Computed values

When MnFeCo$_{2}$B$_{2}$ in #42 is calculated with DFT-r2SCAN (remark: doubtful: it includes the strain energy of another functional's geometry), the mixing energy relative to FeCoB and MnCoB in the Fmmm structure is 12.87 meV atom⁻¹.
When hexagonal cesium cadmium bromide (10$\bar{1}$0) (20.5 Å film) is calculated with revPBE (remark: doubtful: it includes the strain energy of another functional's geometry), the surface energy per unit area is 0.1 J m-2.